Computed values

When MgLa2Ag in Fm-3m is calculated with PET-OMat-S (machine-learned potential), the lowest Γ-point phonon frequency excluding acoustic modes (imaginary reported as negative) is 61.15 1/cm.
We ran BLYP on SrCaBr2 in R-3m (+1.5% uniaxial strain along [1-100]) and found that its volume per atom is 42.0 Å³ per atom.
When SrCuF₄ in I4/mcm, no. 140 is calculated with SevenNet-l3i5 (machine-learned potential) (remark: without LO-TO splitting), the highest optical phonon frequency at Γ is 469 1/cm.
When hexagonal C40 TiSi₂ is calculated with rMS-RPBEl, the DOS within ~0.2 eV of E_F is 0.399 states/eV per atom.